When the reaction C2H5* → C2H5(g) (desorption of a radical) at a surface In atom on otherwise clean InSb(110) (a neighbouring Sb bears nothing, 1.80 nm² cell) is calculated with HSE06-D3(BJ)//r2SCAN+rVV10 (remark: not checked against measurements), the desorption reaction energy is 1.09 eV.